First-principles data

| formula | symmetry | case | functional | remark | result |
|---|---|---|---|---|---|
| Sr2PdGe2 | C2/m | (010) surface, 6.6 Å film | LDA | - | computed band gap 0.00 eV |
| KLi2SbSe4 | I-42m | (100) surface, 10.5 Å film | HSE | - | computed smallest direct gap 2.561 eV |
| GaCuMg$_2$S$_4$ | I$\bar{4}$2m, No. 121 | As$_{S}$, 1 out of 16 | r2SCAN+D3(BJ)-ATM | - | computed widest gap near the Fermi level 1.554 eV; computed gap between filled and empty levels 0.000 eV |
| In$_2$AlGa$_2$As$_4$Bi | C222$_1$, No. 20 | - | PET-OMat-S (machine-learned potential) | - | bulk modulus 49 GPa |
| ZnCdSi$_2$As$_4$ | I$\bar{4}$, No. 82 | - | r²SCAN | - | elastic constant C44 54.61 GPa; Poisson's ratio (Hill average) 0.262; longitudinal speed of sound in a polycrystal 5.112 km/s; transverse speed of sound in a polycrystal 2.902 km/s; elastic Debye temperature 339.3 K |
| Pd$_7$YSi$_2$ | I4/mmm, No. 139 | (1 0 0) face, film thickness 4.0 Å | GGA-PBEsol | - | computed band gap 0.00 eV |
| ScPtNiGa | P-6m2 | - | HSE | doubtful: it includes the strain energy of another functional's geometry | formation energy -0.91 eV/atom |
| Mg2ZnCdS3Se | P4/mmm | - | PET-OMat-S (machine-learned potential) | - | bulk modulus 73 GPa |
| InPd$_2$Ti$_2$ | P4/mbm, No. 127 | (1 0 0) face, film thickness 11.0 Å | GGA-PBEsol | - | work function 3.94 eV |
| Mn$_6$BGe$_2$ | P$\bar{6}$2m, No. 189 | V$_{Mn}^{×}$ (13-fold site), 27 atoms/cell | GGA-PBEsol | doubtful | density of states within about 0.4 eV of the Fermi level 0.863 states/eV per atom; spin polarisation near the Fermi level 42.36 %; net spin moment of the cell 14.23 μB; largest spin moment on one atom 2.551 μB |
| Ag$_8$As | I4/mmm, No. 139 | - | GGA-PBEsol | - | density of states within about 0.2 eV of the Fermi level 0.285 states/eV per atom; shear modulus (Hill average) 27.50 GPa; Young's modulus (Hill average) 76.42 GPa; elastic constant C11 160.3 GPa; elastic constant C12 78.48 GPa; elastic constant C13 107.9 GPa |
| Pt$_3$TeS$_5$ | - | V$_{Pt}^{×}$ (next to 5 S and 1 Te) in a sheet, 27 atoms/cell | HSE | - | computed widest gap near the Fermi level 0.915 eV; computed gap between filled and empty levels 0.915 eV |
| MgFeRh4Al2 | P4/mmm | neutral Mg-on-Al antisite (site 2 of 2), 32-atom cell | GGA-PBEsol | - | density of states within about 0.4 eV of the Fermi level 0.362 states/eV per atom; spin polarisation near the Fermi level 15.01 %; net spin moment of the cell 16.84 μB; largest spin moment on one atom 3.186 μB |
| ReMoS$_4$ | Pm, No. 6 | isolated sheet, 2-layer-thick film | HSE06+D3(BJ) | - | electron effective mass 1.08 m_e |
| Zn$_2$La$_3$ | I4/mmm, No. 139 | (0 0 1) face, film thickness 9.5 Å | LDA | doubtful: it includes the strain energy of another functional's geometry | surface energy 0.78 J/m2 |
| HgPbSe$_2$ | P3m1, No. 156 | - | PET-MAD-S 1.6 (machine-learned potential) | - | volume 30.2 Å³/atom |